crystal  symmetry  theory  remark  energy of mixing from K2Li2PbO4 and K2Na2PbO4 in the C2/m structure [meV/atom]
PbLiNaK2O4  Cm, no. 8  SevenNet-l3i5 (machine-learned potential)  doubtful: the cell and its end members may not have kept one structure  56.27